HSE06 predicts that C on O's site next to interstitial K in alpha-quartz SiO2 (space group P3221) (charge +1, spin 1, about C1 symmetry, nucleus: K with 6 O at 2.43 to 2.85 Å and 1 C at 2.75 Å, part of the defect, 2.75 Å from the atom with the most spin) has a C_Q(³⁹K) of -5.47 MHz, a η_Q of 0.25, an atomic spin population (Voronoi partitioning) of 0.035 electrons, an integrated s spin density inside the atomic PAW sphere of 0.002 electrons, a net p-electron spin within the atom's projector augmented-wave sphere of 0.007 electrons and an integrated d spin density inside the atomic PAW sphere of 0.005 electrons.